crystal; symmetry; case; theory; surface energy [J/m2]
orthorhombic bismuth(III) selenide(100) surface; Pnma; 17.5-Å-thick slab; PBE; 0.05
tetragonal Mg-Hg compound MgHg2(001) surface; I4/mmm; 8.8-Å-thick slab; PBEsol; 0.74
Pt3Au; C2/c; (001) surface, 6.9 Å film; PBE; 1.58
rock-salt LuSe; Fm-3m; (110) surface, 9.8 Å film; PET-OMat-S (machine-learned potential); 0.60